With r2SCAN meta-GGA, we obtain for RhPtBi3Sb (Cm) a magnetic moment of 0.00 μB/atom.
Calculations on Ba2CuIrO6 (I4/m, No. 87) with r2SCAN meta-GGA yield a magnetic moment of 0.00 μB/atom.
Calculations on Ca2C6P (R-3m, No. 166) with r2SCAN+rVV10 yield a magnetic moment of 0.00 μB/atom.
Calculations on AgAs2O6 (C2/c, No. 15) with r2SCAN meta-GGA yield a magnetic moment of 0.00 μB/atom.
Calculations on LiTaNbO5(OH) (P1) with r2SCAN+rVV10 yield a magnetic moment of 0.00 μB/atom.
With r2SCAN meta-GGA, we obtain for Zr3ON3Br (Cmcm, No. 63) a magnetic moment of 0.00 μB/atom.
Calculations on Rb2HgS2 (I4/mmm, No. 139) with r2SCAN meta-GGA yield a magnetic moment of 0.00 μB/atom.
Calculations on MgFe2As (Cmcm, No. 63) with r2SCAN meta-GGA (remark: the magnetic order is undecided) yield a magnetic moment of 1.30 μB/atom.
With optB86b-vdW, we obtain for Lu3YTeSe5 (P1) a magnetic moment of 0.00 μB/atom.
With r2SCAN+U, we obtain for FeTaO4 (P2/c, No. 13) a magnetic moment of 0.00 μB/atom.
Calculations on LuMgRhSn (F-43m, No. 216) with r2SCAN meta-GGA yield a magnetic moment of 0.00 μB/atom.
With DFT (PBE), we obtain for CrMoCl6 (P-31m, No. 162) a magnetic moment of 0.00 μB/atom.
Calculations on OsSbAs (P2_12_12_1, No. 19) with r2SCAN meta-GGA yield a magnetic moment of 0.00 μB/atom.
With r2SCAN+U+rVV10, we obtain for Na7V2O2Cl9 (Immm, No. 71) a magnetic moment of 0.00 μB/atom.
With r2SCAN meta-GGA, we obtain for Mn3Fe2O2F8 (P-42_1m, No. 113) a magnetic moment of 0.00 μB/atom.
Calculations on CoTaO4 (C2/m, No. 12) with r2SCAN+U yield a magnetic moment of 0.00 μB/atom.